Calculations on rhombohedral Ca2BiSb (#160) with r²SCAN+SOC yield a mean density of states in a window of roughly ±0.2 eV centred on EF of 0.147 states/eV per atom.